First-principles data

formula  symmetry  case  theory  M_tot per cell [μB]  maximum spin magnetic moment on a single atom [μB]
AgAlTe2  I-42d  Ru substituting for Al, 1 in 10  AM05  1  0.696